formula & space group & theory & remark & mixing enthalpy with respect to C2/m K₄ThSe₄ and C2/m Rb₄ThSe₄ [meV atom⁻¹] \\
\hline
Rb₃KThSe₄ & P1, no. 1 & r²SCAN+SOC & doubtful: it includes the strain energy of another functional's geometry & 2.032 \\